the dissociation of adsorbed RhCl₂ into adsorbed RhCl and Cl on Rh(111) was studied in rev-vdW-DF2, where its Rh-Cl bond length in the transition state (breaking bond) equals 3.07 Å, its ν‡ (magnitude of the imaginary frequency, fixed slab) equals 55 cm-1, its total net Bader charge of the adsorbed species in the TS geometry equals -0.53 e and its ZPVE correction to the forward barrier height equals -0.01 eV.